zinc-blende Ge0.5Si0.5 [F-43m, No. 216], ruthenium incorporated on the silicon sublattice (Ru_Si), ordered host, 1×10²⁰ defects per cm³ in charge state 0 / PBEsol (partly with r2SCAN force constants) + T-matrix and Boltzmann transport (remark: the same calculation in r2SCAN missed its lab check; from a small supercell, whose images affect the defect strongly; the real, disordered material conducts heat much less well) / avg. phonon-defect scattering rate (ΔIFC only, f = 0.5 THz) 0.0070 ns⁻¹ / avg. phonon-defect scattering rate (ΔIFC only, f = 1 THz) 0.12 ns⁻¹ / avg. phonon-defect scattering rate (ΔIFC only, f = 1.5 THz) 0.78 ns⁻¹ / avg. phonon-defect scattering rate (ΔIFC only, f = 2 THz) 8.3 ns⁻¹ / avg. phonon-defect scattering rate (ΔIFC only, f = 3 THz) 61 ns⁻¹ / avg. phonon-defect scattering rate (ΔIFC only, f = 4 THz) 56 ns⁻¹
4H-SiC [P63mc, No. 186], tantalum incorporated on the silicon sublattice (Ta_Si), 4H phase, silicon k position, q = +1, 1×10²⁶ defects/m³, no scattering by free electrons or holes / PBEsol (partly with r2SCAN force constants) + T-matrix and Boltzmann transport (remark: the same calculation in r2SCAN missed its lab check on dopants that give free carriers; the defect's scattering is probably a little low; from a small supercell, whose images affect the defect strongly) / avg. phonon-defect scattering rate (ΔIFC only, f = 2 THz) 0.28 ns⁻¹ / avg. phonon-defect scattering rate (ΔIFC only, f = 3 THz) 1.5 ns⁻¹ / avg. phonon-defect scattering rate (ΔIFC only, f = 4 THz) 5.4 ns⁻¹ / avg. phonon-defect scattering rate (ΔIFC only, f = 6 THz) 46 ns⁻¹ / avg. phonon-defect scattering rate (ΔIFC only, f = 8 THz) 82 ns⁻¹ / avg. phonon-defect scattering rate (ΔIFC only, f = 12 THz) 31 ns⁻¹
rhombohedral GaInZnO4 [R3m, No. 160], platinum incorporated on the indium sublattice (Pt_In), ordered host, 1×10²⁰ defects per cm³ in charge state +1, excluding free-carrier scattering / r2SCAN + T-matrix and Boltzmann transport (remark: this method missed its lab check on dopants that give free carriers; the defect's scattering is probably a little low; the real, disordered material conducts heat much less well) / avg. phonon-defect scattering rate (ΔIFC only, f = 0.5 THz) 0.0069 ns⁻¹ / avg. phonon-defect scattering rate (ΔIFC only, f = 1 THz) 0.10 ns⁻¹ / avg. phonon-defect scattering rate (ΔIFC only, f = 1.5 THz) 0.60 ns⁻¹ / avg. phonon-defect scattering rate (ΔIFC only, f = 2 THz) 2.8 ns⁻¹ / avg. phonon-defect scattering rate (ΔIFC only, f = 3 THz) 38 ns⁻¹ / avg. phonon-defect scattering rate (ΔIFC only, f = 4 THz) 42 ns⁻¹
zinc-blende BAs, antimony incorporated on the boron sublattice (Sb_B), 1 × 10²⁰ cm⁻³ defects in the +1 charge state, 1 unpaired electron each, excluding scattering by free carriers / r2SCAN + T-matrix and Boltzmann transport (remark: this method missed its lab check on dopants that give free carriers; leaves out scattering by the defect's spin or reorientation) / avg. phonon-defect scattering rate (ΔIFC only, f = 1.5 THz) 3.9 ns⁻¹ / avg. phonon-defect scattering rate (ΔIFC only, f = 2 THz) 91 ns⁻¹ / avg. phonon-defect scattering rate (ΔIFC only, f = 3 THz) 100 ns⁻¹ / avg. phonon-defect scattering rate (ΔIFC only, f = 4 THz) 59 ns⁻¹ / avg. phonon-defect scattering rate (ΔIFC only, f = 6 THz) 63 ns⁻¹ / avg. phonon-defect scattering rate (ΔIFC only, f = 8 THz) 50 ns⁻¹
zincite (ZnO), antimony incorporated on the zinc sublattice (Sb_Zn), charge state +1, free-carrier scattering neglected, defect concentration 1 × 10²⁰ cm⁻³ / HSE06 (partly with r2SCAN force constants) + T-matrix and Boltzmann transport (remark: the same calculation in r2SCAN missed its lab check on dopants that give free carriers; the defect's scattering is probably a little low; the longest shear waves are probably too slow) / avg. phonon-defect scattering rate (ΔIFC only, f = 0.5 THz) 0.65 ns⁻¹ / avg. phonon-defect scattering rate (ΔIFC only, f = 1 THz) 12 ns⁻¹
wurtzite GaN [P63mc], B on Ga's site, neutral, 1e20 defects/cm³ / HSE06 (partly with r2SCAN force constants) + T-matrix and Boltzmann transport (remark: the same calculation in r2SCAN missed its lab check; from a small supercell, whose images affect the defect strongly) / avg. phonon-defect scattering rate (ΔIFC only, f = 1 THz) 0.017 ns⁻¹ / avg. phonon-defect scattering rate (ΔIFC only, f = 1.5 THz) 0.088 ns⁻¹ / avg. phonon-defect scattering rate (ΔIFC only, f = 2 THz) 0.30 ns⁻¹ / avg. phonon-defect scattering rate (ΔIFC only, f = 3 THz) 1.9 ns⁻¹ / avg. phonon-defect scattering rate (ΔIFC only, f = 4 THz) 8.4 ns⁻¹ / avg. phonon-defect scattering rate (ΔIFC only, f = 6 THz) 39 ns⁻¹
wurtzite AlN [P63mc, No. 186], rhenium incorporated on the aluminum sublattice (Re_Al), defect charge +2, spin moment 2 μB, concentration 1·10²⁰ cm⁻³, neglecting scattering by free electrons and holes / r2SCAN + T-matrix and Boltzmann transport (remark: this method missed its lab check on dopants that give free carriers; the defect's scattering is probably a little low; leaves out scattering by the defect's spin or reorientation) / avg. phonon-defect scattering rate (ΔIFC only, f = 2 THz) 0.58 ns⁻¹ / avg. phonon-defect scattering rate (ΔIFC only, f = 3 THz) 3.8 ns⁻¹ / avg. phonon-defect scattering rate (ΔIFC only, f = 4 THz) 20 ns⁻¹ / avg. phonon-defect scattering rate (ΔIFC only, f = 6 THz) 72 ns⁻¹ / avg. phonon-defect scattering rate (ΔIFC only, f = 8 THz) 81 ns⁻¹ / avg. phonon-defect scattering rate (ΔIFC only, f = 12 THz) 76 ns⁻¹
α-Ga2O3 [R-3c], Sb on Ga's site, neutral, 1e20 defects/cm³ / HSE06 (partly with r2SCAN force constants) + T-matrix and Boltzmann transport (remark: the same calculation in r2SCAN missed its lab check) / avg. phonon-defect scattering rate (ΔIFC only, f = 1.5 THz) 1.4 ns⁻¹ / avg. phonon-defect scattering rate (ΔIFC only, f = 2 THz) 4.6 ns⁻¹ / avg. phonon-defect scattering rate (ΔIFC only, f = 3 THz) 38 ns⁻¹ / avg. phonon-defect scattering rate (ΔIFC only, f = 4 THz) 96 ns⁻¹ / avg. phonon-defect scattering rate (ΔIFC only, f = 6 THz) 43 ns⁻¹ / avg. phonon-defect scattering rate (ΔIFC only, f = 8 THz) 110 ns⁻¹
sapphire (Al2O3), silver incorporated on the aluminum sublattice (Ag_Al), q = -2, Ag relaxed off-site, no electron–phonon scattering, defect density 1e20 cm⁻³ / PBEsol (partly with r2SCAN force constants) + T-matrix and Boltzmann transport (remark: the same calculation in r2SCAN missed its lab check on dopants that give free carriers; the defect's scattering is probably a little low) / avg. phonon-defect scattering rate (ΔIFC only, f = 2 THz) 1.3 ns⁻¹ / avg. phonon-defect scattering rate (ΔIFC only, f = 3 THz) 6.9 ns⁻¹ / avg. phonon-defect scattering rate (ΔIFC only, f = 4 THz) 38 ns⁻¹ / avg. phonon-defect scattering rate (ΔIFC only, f = 6 THz) 170 ns⁻¹ / avg. phonon-defect scattering rate (ΔIFC only, f = 8 THz) 180 ns⁻¹ / avg. phonon-defect scattering rate (ΔIFC only, f = 12 THz) 210 ns⁻¹
zinc-blende GaSb [F-43m], Ge on Sb's site, charge -1, no free-carrier scattering, 1e20 defects/cm³ / r2SCAN + T-matrix and Boltzmann transport (remark: this method missed its lab check on dopants that give free carriers; the defect's scattering is probably a little low) / avg. phonon-defect scattering rate (ΔIFC only, f = 0.5 THz) 0.0012 ns⁻¹ / avg. phonon-defect scattering rate (ΔIFC only, f = 1 THz) 0.061 ns⁻¹ / avg. phonon-defect scattering rate (ΔIFC only, f = 1.5 THz) 2.6 ns⁻¹ / avg. phonon-defect scattering rate (ΔIFC only, f = 2 THz) 5.1 ns⁻¹ / avg. phonon-defect scattering rate (ΔIFC only, f = 3 THz) 0.38 ns⁻¹
zinc-blende BP [F-43m], O on P's site, charge -1, O relaxed off the site, no free-carrier scattering, 1e20 defects/cm³ / PBEsol (partly with r2SCAN force constants) + T-matrix and Boltzmann transport (remark: the same calculation in r2SCAN missed its lab check on dopants that give free carriers; from a small supercell, whose images affect the defect strongly) / avg. phonon-defect scattering rate (ΔIFC only, f = 1.5 THz) 0.29 ns⁻¹ / avg. phonon-defect scattering rate (ΔIFC only, f = 2 THz) 1.1 ns⁻¹ / avg. phonon-defect scattering rate (ΔIFC only, f = 3 THz) 13 ns⁻¹ / avg. phonon-defect scattering rate (ΔIFC only, f = 4 THz) 230 ns⁻¹ / avg. phonon-defect scattering rate (ΔIFC only, f = 6 THz) 110 ns⁻¹ / avg. phonon-defect scattering rate (ΔIFC only, f = 8 THz) 110 ns⁻¹